First-principles data

Task: estimate the DFT-LDA result for Al₄SnSiTe₂ [I4̄, #82] (remark: doubtful: it includes the strain energy of another functional's geometry).
Answer: enthalpy of mixing ΔH_mix from the I4̄2d end members Al₂SiTe and Al₂SnTe 6.306 meV/atom